Benchmark for HgN3 (P21/c)

### Formation energy
| source | value | notes |
|---|---|---|
| vdW-DF-cx | 0.374 eV/atom | calculated |
| r2SCAN+rVV10 | 0.532 eV/atom | calculated |
| PET-OMat-S+D3(BJ) (machine-learned potential) | 0.423 eV/atom | calculated |
| lab | 594.1 kJ/mol for Hg2(N3)2, or 0.7697 eV/atom | formation enthalpy, 298 K |
| lab | 592 kJ/mol for Hg2(N3)2, or 0.767 eV/atom | formation enthalpy, 298 K |
| lab | 593 kJ/mol for Hg2(N3)2, or 0.768 eV/atom | formation enthalpy |